Computed values

crystal & symmetry & system & theory & computed smallest direct gap [eV] \\
\hline
Al7P2As3Sb2 & No. 160 & ε_biax = -3% in the (10-10) plane & PBE0-1/3 & 2.196 \\